Calculations on the reaction O-H* + LaCp3 → O-La(C5H5)2* + CpH (LaCp3 = tris(cyclopentadienyl)lanthanum) at a full inhibitor layer of (dimethylamino)trimethylsilane (bound by SiMe3(NMe2) + H* → SiC3H9* + C2H7N; 2.8 per nm²) on amorphous SiO2 with 4.1 OH per nm² (1.45 nm² cell) with ωB97M-V//r2SCAN+rVV10 (remark: not checked against measurements; a spectator ligand has slipped on or left its metal; one patch of a glass that a learned potential made; the slab has a lower form) yield a ΔE‡ relative to the separated reactants of 2.16 eV, a TS energy on the inhibited surface relative to that on the uninhibited surface, each at its best site of 2.96 eV and a reaction energy with the products still adsorbed, referenced to the separated reactants of 1.49 eV.

With optB88-vdW//r2SCAN+rVV10, we obtain for SiCl4 adsorbed on a-HfO₂ slab with 6.7 surface OH per nm² (surface cell area 1.19 nm²) (remark: not checked against measurements; one patch of a glass that a learned potential made) a molecular adsorption energy, E(surface + molecule) − E(surface) − E(molecule) of -1.30 eV.

Calculations on the reaction 4 PC8H18O3* → P2C16H34O5* + PC8H19O3* + PC8H17O3* + H2O* at a full inhibitor layer of octylphosphonic acid (bound by OctPO3H2 → PC8H18O3* + ½ H2; 5.0 per nm²) on bare TiN(100) (1.78 nm² cell) with rev-vdW-DF2//r2SCAN+rVV10 (remark: r2SCAN+rVV10 missed its lab check on layers' densities and losses; other bonds change too; the products may lie far above their lowest places) yield a reaction energy excluding product desorption of 1.31 eV.

Calculations on the reaction [C5H6O2]H* + Ru(acac)2(CO)2 → [C5H6O2]Ru(acac)(CO)2* + Hacac (Ru(acac)2(CO)2 = bis(acetylacetonato)dicarbonylruthenium) at a full inhibitor layer of acetylacetone (enol) (bound by Hacac → C5H7O2* + ½ H2; 2.5 per nm²) on bare Ru(0001) slab (surface cell area 1.57 nm²) with rev-vdW-DF2//r2SCAN+rVV10 (remark: not checked against measurements; an unconfirmed saddle) yield a ΔE‡ relative to the separated reactants of 1.64 eV and a reaction barrier from the adsorbed state of 2.30 eV.

With transition-state theory on optB88-vdW//r2SCAN+rVV10, we obtain for MoCl5 adsorbed on a full inhibitor layer of benzoic acid (bound by PhCOOH → C7H5O2* + ½ H2; 2.0 per nm²) on bare W(110) (1.48 nm² cell, gas at 10 Pa) (remark: not checked against measurements; the inhibitors move aside, over an unknown barrier; with estimated vibrations) a log10 of the fractional coverage of physisorbed or chemisorbed intact molecules in equilibrium with the gas at 400 °C, not counting reactions of -2.5.